DFT results

Q: What does HSE06 hybrid DFT give for Ag substituting for Pd (next to 2 Ge and 9 Pd) in Pd5Ge [C2/m] (1 in 30)?
A: The DOS within ~0.4 eV of EF is 0.364 states/eV per atom.

Task: estimate the HISS result for the (100) surface of tetragonal lithium hexafluoroplatinate(IV) (Li2PtF6) [P4_2/mnm] (7.0 Å film).
Answer: ionization energy 9.6 eV

Task: estimate the r2SCAN meta-GGA result for the (001) surface of cubic tin(IV) oxide (SnO2) [Fd-3m] (11.2 Å film).
Answer: surface energy per unit area 1.0 J/m2

Task: estimate the GGA-PBEsol result for the orthorhombic Ag2SiSe3 (100) surface [Cmc2_1] (18.0 Å film).
Answer: electron affinity χ 4.4 eV

Task: estimate the r2SCAN+rVV10 result for the rhombohedral IrRh2CoAl4 (10-10) surface [R-3m] (3.6 Å film) (remark: doubtful: it includes the strain energy of another functional's geometry).
Answer: surface energy per unit area 2.7 J/m2

Q: What does PBEsol+DMFT give for a neutral Ta monovacancy (site 1 of 3) in hexagonal Ta4NbVN6 [P-6] (36-atom cell)?
A: The highest long-lived on-site d-electron moment in the paramagnetic (PM) phase is 0.155 μB and the max. d-shell μ_inst is 1.698 μB.

Task: estimate the r2SCAN meta-GGA result for the (001) surface of RhPt8Pd2 [C2/m] (11.9 Å film).
Answer: surface energy per unit area 2.0 J/m2

Q: What does GGA-PBEsol give for the (100) surface of orthorhombic osmium ditelluride (OsTe2) [Pnnm] (5.3 Å film)?
A: The E_vac − EF is 4.7 eV.

Q: What does r2SCAN-L give for the tetragonal Mg2ScZn (110) surface [P4mm] (13.3 Å film)?
A: The DOS within ~0.2 eV of EF is 0.766 states/eV per atom.

Q: What does HSE06 hybrid DFT give for a neutral As vacancy (site 2 of 3) in GaAl6As7 [R3] (56-atom cell)?
A: The computed max. energy gap near EF is 1.050 eV, the computed energy separation between the highest filled and lowest empty states is 0.316 eV, the net spin magnetization integrated over the cell is 1 μB and the maximum atom-resolved spin moment is 0.214 μB.

Q: What does r2SCAN+D3(BJ) give for a sheet of monoclinic HfTaV2S8 [P2/m] (2 layers)?
A: The E_vac − EF is 5.9 eV.

Q: What does PBE0 give for Ba2LaTaO6 [R-3]?
A: The computed max. energy gap near EF is 5.936 eV and the computed energy separation between the highest filled and lowest empty states is 5.936 eV.

Task: estimate the HSE06 hybrid DFT result for a neutral C interstitial in HfZr3P4 [Pm-3m] (32-atom cell, from the pure elements) (remark: doubtful: it includes the strain energy of another functional's geometry).
Answer: energy of formation 3.3 eV

Task: estimate the mBEEF result for a neutral Cr monovacancy (next to 8 Al and 6 Cr) in orthorhombic CrAl [Pnma] (32-atom cell) (remark: doubtful: the moment doesn't fit the electron count, so bands are partly filled on this k-mesh).
Answer: computed energy separation between the highest filled and lowest empty states 0.000 eV

Q: What does GGA-PBEsol give for Ti substituting for Nb in TaNbC2 [P4/nmm] (1 in 8)?
A: The DOS within ~0.4 eV of EF is 0.334 states/eV per atom.

Q: What does PET-OMAD-S (machine-learned potential) give for TaAu5 [Amm2]?
A: The shear modulus (VRH average) is 38.04 GPa, the VRH Young's modulus is 106.6 GPa, the Poisson's ratio from the Hill-averaged bulk and shear moduli is 0.401, the polycrystalline P-wave velocity is 3.477 km s⁻¹, the polycrystalline transverse sound velocity is 1.413 km s⁻¹ and the θD^el is 185.5 K.